Computed values

When a Zn atom (bonded to 4 O at 1.93 to 2.16 Å) in amorphous InGaZnO4 quenched at 270 K/ps (defect-free, quenched sample 1) is calculated with r2SCAN with semicore states (remark: such values missed their lab check; a learned potential made the glass; the sign means little, as η is near 1), the ⁶⁷Zn quadrupolar coupling constant C_Q is 33.0 MHz.